Simulation summary

Task: estimate the r2SCAN meta-GGA result for Cu$_{2}$S$_{3}$SeSnZn (space group P1) (+2% [010] uniaxial strain, lateral dimensions fixed).
Answer: softest optical mode frequency at q = 0 (negative if unstable) 70.42 cm-1

Q: What does rVV10 give for SnZrSSe3 (space group P3m1)?
A: The cell volume per atom is 25.7 Å^3/atom.

Q: What does SCAN+rVV10 give for GeHfPd (space group P$\bar{6}$m2)?
A: The cell volume per atom is 16.3 Å^3/atom.

Q: What does HISS give for Al$_{2}$As$_{6}$Ga$_{3}$Tl (space group P3m1)?
A: The computed direct band gap is 0.983 eV and the hole effective mass m$_{h}$* harmonically averaged over directions is 0.213 m₀.

Task: estimate the WC result for AsHSrZn (space group P3m1).
Answer: electron effective mass m* 0.12 m₀

Q: What does r2SCAN meta-GGA give for Hf$_{2}$S$_{6}$Zr (space group Cm)?
A: The static ε$_{r}$ is 31.9.

Q: What does HSE06 hybrid DFT give for TiW (space group Amm2)?
A: The computed band-gap energy is 0.00 eV.

Q: What does DFT (PBEsol) give for C$_{2}$O$_{6}$SrZn (space group R$\bar{3}$) (ε$_{biax}$ = +0.75% in the (10$\bar{1}$0) plane)?
A: The elastic strain energy is 0.485 meV atom⁻¹ and the mean in-plane normal stress in the tension-positive convention is 0.895 GPa.